Calculated properties

| Compound | Case | Method | Remark | ¹⁷O quadrupolar coupling constant C_Q [MHz] |
|---|---|---|---|---|
| InGaZnO4 in the amorphous phase | O atom (bonded to 1 In, 1 Ga and 2 Zn; 3.01 Å from the defect) at an O vacancy holding one H (charge -1; as H on metal; the missing O was bonded to 3 In; nearest metals In at 1.9 Å, In at 2.0 Å, In at 2.2 Å, Zn at 3.0 Å and In at 3.1 Å) | LAK on r2SCAN geometries | such values missed their lab check; a learned potential made the glass; it may ionize in a larger cell; metals trap two of the electrons, and in HSE06 such forms are almost never as stable as charge +1 | -2.13 |